Q: What does LDA on r²SCAN+rVV10 geometries give for free-standing wz-GaN(0001) (bulk space group P6_3mc, thickness of 7 cation layers) (2×2 cell, with 3 × (OH⁻ added on the positive face and H⁺ added on the negative face), doped with 1 Y for Ga per 35 Å² cell, dopants in the middle layers) (remark: not checked against measurements)?
A: The solution energy (taking up rock-salt YN and giving off wurtzite GaN) is 1.862 eV per Y.

Q: What does r²SCAN+rVV10 give for an unsupported 6-cation-layer Hf0.5Zr0.5O2 (101) slab cleaved from the tetragonal P42/nmc phase (indexed on a 3.6 × 3.6 × 5.2 Å cell, Hf and Zr in alternate planes, bare, doped with 1 Y for Hf and 1 interstitial H per 45 Å² cell, dopants in the outermost cation layer) (remark: not checked against measurements)?
A: The solution energy (taking up bixbyite Y2O3 and H2O and giving off monoclinic HfO2) is -2.038 eV per Y and the change on doping in the vacuum-level step (face near the dopants minus far face) is -1.33 eV.

Q: What does r²SCAN on r²SCAN+rVV10 geometries give for a free-standing (101) film of 6 cation layers cut from tetragonal (P42/nmc) HfO2 (indexed on a 3.6 × 3.6 × 5.2 Å cell, with 2 H2O taken up on each face, doped with 2 Y for Hf and 1 O vacancy per 45 Å² cell, dopants in the middle layers) (remark: not checked against measurements; the doped film is only metastable)?
A: The solution energy (taking up bixbyite Y2O3 and giving off monoclinic HfO2) is -0.372 eV per Y.

Q: What does r²SCAN+rVV10 give for the 6-cation-layer rutile (P42/mnm) GeO2(110) slab in vacuum (2×1 cell, bare, doped with 2 Y for Ge and 1 O vacancy per 36 Å² cell, dopants in the second cation layer) (remark: not checked against measurements)?
A: The solution energy (taking up bixbyite Y2O3 and giving off rutile GeO2) is 1.251 eV per Y and the change on doping in the vacuum-level step (face near the dopants minus far face) is -0.46 eV.